[HSE] theta-aluminium oxide (C2/m), substitutional hafnium impurity at the aluminum site next to a substitutional silicon impurity at the aluminum site, global-minimum configuration found for each charge state (remark: the supercell may bias an open shell's anisotropy; not checked against measurements): thermodynamic transition level ε(-1/-2) relative to the valence band maximum at a hydrostatic volumetric strain of -1.5% = 6.305 eV, thermodynamic transition level ε(-1/-2) relative to the valence band maximum at a hydrostatic volumetric strain of +1.5% = 6.244 eV, CTL (-1/-2) referenced to the valence band edge, -2% in-plane biaxial strain on (001) = 6.299 eV, CTL (-1/-2) referenced to the valence band edge, +2% in-plane biaxial strain on (001) = 6.228 eV, thermodynamic transition level ε(-1/-2) relative to the valence band maximum, uniaxial stress along [100] giving -1% strain = 6.293 eV, thermodynamic transition level ε(-1/-2) relative to the valence band maximum, uniaxial stress along [100] giving +1% strain = 6.258 eV
[HSE] m-hafnium dioxide, substitutional niobium impurity at the hafnium site next to a substitutional strontium impurity at the hafnium site, global-minimum configuration found for each charge state (remark: the supercell may bias an open shell's anisotropy; not checked against measurements): thermodynamic transition level ε(-1/-2) relative to the valence band maximum at a hydrostatic volumetric strain of -1.5% = 4.322 eV, thermodynamic transition level ε(-1/-2) relative to the valence band maximum at a hydrostatic volumetric strain of +1.5% = 4.231 eV, CTL (-1/-2) referenced to the valence band edge, -2% in-plane biaxial strain on (001) = 4.466 eV, CTL (-1/-2) referenced to the valence band edge, +2% in-plane biaxial strain on (001) = 4.161 eV, thermodynamic transition level ε(-1/-2) relative to the valence band maximum, uniaxial stress along [100] giving -1% strain = 4.315 eV, thermodynamic transition level ε(-1/-2) relative to the valence band maximum, uniaxial stress along [100] giving +1% strain = 4.223 eV
[HSE] monoclinic zirconium oxide, substitutional scandium impurity at the zirconium site next to a substitutional scandium impurity at the zirconium site, global-minimum configuration found for each charge state (remark: the pair may not be bound; its two charges lie on unlike sites or axes; not checked against measurements): thermodynamic transition level ε(0/-2) relative to the valence band maximum at a hydrostatic volumetric strain of -1.5% = 1.317 eV, thermodynamic transition level ε(0/-2) relative to the valence band maximum at a hydrostatic volumetric strain of +1.5% = 1.292 eV, CTL (0/-2) referenced to the valence band edge, -2% in-plane biaxial strain on (001) = 1.415 eV, CTL (0/-2) referenced to the valence band edge, +2% in-plane biaxial strain on (001) = 1.254 eV, thermodynamic transition level ε(0/-2) relative to the valence band maximum, uniaxial stress along [100] giving -1% strain = 1.329 eV, thermodynamic transition level ε(0/-2) relative to the valence band maximum, uniaxial stress along [100] giving +1% strain = 1.272 eV